Calculated properties

formula; case; method; remark; energy difference from the wurtzite phase, E − E_wurtzite [meV per formula unit]
layered hexagonal (held flat) GaN with Li on 4.17% of the cation sites and Hf on 8.33% of the cation sites; stress-free, one quasi-random Ga42Hf4Li2N48 cell; r2SCAN; not checked against measurements; 374.5
zinc blende BeO; stress-free; RPA@r2SCAN on r2SCAN+rVV10 geometries; not checked against measurements; 14.4
rock salt-type AlN:Sb (4.17% of cations); relaxed lattice parameters and positions (zero stress), one Al46Sb2N48 SQS, no configurational averaging; r2SCAN+rVV10; this method missed its lab check; 401.7
zinc blende AlN co-doped with 4.17% Ga and 4.17% Gd on the cation sites; relaxed lattice parameters and positions (zero stress), one Al44Ga2Gd2N48 SQS, no configurational averaging; LDA; not checked against measurements; 46.1
rocksalt-structured GaN with 4.17% of its cation sites taken by Mg and 4.17% by Ge; relaxed lattice parameters and positions (zero stress), one Ga44Mg2Ge2N48 SQS, no configurational averaging; r2SCAN; the same calculation in r2SCAN+rVV10 missed its lab check; 890.0
Al0.67Sc0.33N:Zn,Ti (8.33 and 8.33 cat%, respectively), layered hexagonal structure with the layers fixed flat; relaxed lattice parameters and positions (zero stress), one Al24Sc16Ti4Zn4N48 SQS, no configurational averaging; PBEsol; not checked against measurements; 15.1
B3 (zinc blende) Al0.67Sc0.33N substitutionally doped with 2.08 cation% Si and 2.08 anion% C; relaxed lattice parameters and positions (zero stress), one Al31Sc16SiCN47 SQS, no configurational averaging; r2SCAN; not checked against measurements; 98.8
ZB BeO containing 41.7% magnesium (cation basis); relaxed lattice parameters and positions (zero stress), one Be28Mg20O48 SQS, no configurational averaging; PBEsol; not checked against measurements; 32.4
layered hexagonal phase of Zn0.67Mg0.33O with a strontium cation fraction of 4.17%, constrained to stay flat; relaxed lattice parameters and positions (zero stress), one Zn30Mg16Sr2O48 SQS, no configurational averaging; HSE06 on r2SCAN+rVV10 geometries; not checked against measurements; 78.8
GaN:Be,Si (12.5 and 12.5 cat%, respectively), layered hexagonal structure with the layers fixed flat; relaxed lattice parameters and positions (zero stress), one Ga36Be6Si6N48 SQS, no configurational averaging; HSE06 on r2SCAN+rVV10 geometries; not checked against measurements; 465.9
AlN:Li,P (4.17 and 4.17 cat%, respectively), layered hexagonal structure with the layers fixed flat; relaxed lattice parameters and positions (zero stress), one Al44Li2P2N48 SQS, no configurational averaging; LDA; not checked against measurements; 180.3
sphalerite-type Al0.67Sc0.33N with P on 2.08% of the anion positions; relaxed lattice parameters and positions (zero stress), one Al32Sc16PN47 SQS, no configurational averaging; r2SCAN; not checked against measurements; 103.0
zinc blende GaN co-doped with 4.17% Sr and 4.17% Ti on the cation sites; relaxed lattice parameters and positions (zero stress), one Ga44Sr2Ti2N48 SQS, no configurational averaging; HSE06 on r2SCAN+rVV10 geometries; not checked against measurements; 39.8
zinc blende Al0.67Sc0.33N co-doped with 8.33% Ca and 8.33% Si on the cation sites; relaxed lattice parameters and positions (zero stress), one Al24Sc16Si4Ca4N48 SQS, no configurational averaging; LDA; not checked against measurements; 88.7
GaN:Be,Sn (4.17 and 4.17 cat%, respectively), layered hexagonal structure with the layers fixed flat; relaxed lattice parameters and positions (zero stress), one Ga44Be2Sn2N48 SQS, no configurational averaging; LDA; not checked against measurements; 463.0
zinc blende GaN co-doped with 12.5% Be and 12.5% Ge on the cation sites; relaxed lattice parameters and positions (zero stress), one Ga36Be6Ge6N48 SQS, no configurational averaging; LDA; not checked against measurements; -17.3
rock salt GaN with Mg on 16.7% of the cation sites and Ta on 8.33% of the cation sites; stress-free, one quasi-random Ga36Mg8Ta4N48 cell; HSE06 on r2SCAN+rVV10 geometries; the same calculation in r2SCAN+rVV10 missed its lab check; 596.6
layered hexagonal (held flat) AlN with Ga on 16.7% of the cation sites and La on 16.7% of the cation sites; stress-free, one quasi-random Al32Ga8La8N48 cell; HSE06 on r2SCAN+rVV10 geometries; not checked against measurements; 338.6
zinc blende AlN with Ca on 4.17% of the cation sites and Sn on 4.17% of the cation sites; stress-free, one quasi-random Al44Ca2Sn2N48 cell; PBEsol; not checked against measurements; 56.3
rock salt ZnO with Co on 8.33% of the cation sites; stress-free, one quasi-random Zn44Co4O48 cell; r2SCAN+rVV10; "this method missed its lab check; a structure has almost no gap, so the k-mesh may be too coarse"; 137.6
rock salt AlN with Mg on 6.25% of the cation sites and Mo on 2.08% of the cation sites; stress-free, one quasi-random Al44Mg3MoN48 cell; PBEsol; the same calculation in r2SCAN+rVV10 missed its lab check; 159.6
layered hexagonal (held flat) Al0.67Sc0.33N with As on 4.17% of the anion sites; relaxed lattice parameters and positions (zero stress), one Al32Sc16N46As2 SQS, no configurational averaging; LDA; not checked against measurements; 98.5
zinc blende GaN with Be on 8.33% of the cation sites and Zr on 8.33% of the cation sites; stress-free, one quasi-random Ga40Be4Zr4N48 cell; LDA; not checked against measurements; 5.3
rock salt AlN with Ga on 8.33% of the cation sites and Lu on 8.33% of the cation sites; stress-free, one quasi-random Al40Ga4Lu4N48 cell; PBEsol; the same calculation in r2SCAN+rVV10 missed its lab check; 266.8